DFT results

Crystal	Space group	Case	Functional	Remark	Result
cubic manganese cobalt antimonide (Mn2CoSb)	F-43m, no. 216	neutral Mn-on-Co antisite, 32 atoms per supercell, pure elements as reference	PET-OMat-S (machine-learned potential)	-	E_f 0.08 eV
monoclinic copper tin gallium oxide (CuSn2GaO4)	C2/m, no. 12	neutral vacant Cu site, 32 atoms per supercell, pure elements as reference	HSE06	doubtful: it includes the strain energy of another functional's geometry	E_f 1.30 eV
rhombohedral magnesium gold arsenide (Mg4Au3As)	R-3m, no. 166	-	r2SCAN	-	N(E) within ~0.4 eV of E_F 0.255 states/eV per atom
Cs2InCl5	P4/mmm	Se substituting for Cl (6-fold site), 1 in 20	r2SCAN	-	cell parameter a 7.496 Å; c-axis lattice parameter 5.223 Å; mean distance between the dopant and its 2 nearest neighbours 2.669 Å; ΔV_atom/V_atom 1.558 %
InAuZrTe3	P-1	Hg substituting for In, 1 in 6	AM05	-	theoretical energy of the lowest unoccupied state relative to the highest occupied state 0.000 eV
rhombohedral CdZn5S3Se3	R3, no. 146	neutral vacant S site (site 2 of 3), 24 atoms per supercell, pure elements as reference	r2SCAN	-	E_f 4.04 eV
tetragonal tin bismuth telluride (Sn4BiTe5)	I4/m, no. 87	-	LDA	-	N(E) within ~0.2 eV of E_F 0.446 states/eV per atom
trigonal intermetallic Y3NiGa3Sn2	P31m, no. 157	neutral Y-on-Ga antisite, 27-atom supercell	PBEsol	-	N(E) within ~0.4 eV of E_F 0.506 states/eV per atom
monoclinic ordered Hf0.4Zr0.2Ti0.4S2	C2/m, no. 12	-	HSE06+D3(BJ)	-	theoretical electronic band gap 1.20 eV
hexagonal intermetallic Ni6InSn	P-6m2, no. 187	-	LDA	-	N(E) within ~0.4 eV of E_F 1.101 states/eV per atom
tetragonal copper indium ditelluride	I-42d, no. 122	-	PBEsol+D3(BJ)	-	theoretical energy of the lowest unoccupied state relative to the highest occupied state 0.087 eV
Zr3S5Te	-	Sb substituting for S (site 1 of 2) in a sheet, 1 in 20	WC	-	theoretical widest band gap in the vicinity of the Fermi level 0.400 eV; theoretical energy of the lowest unoccupied state relative to the highest occupied state 0.000 eV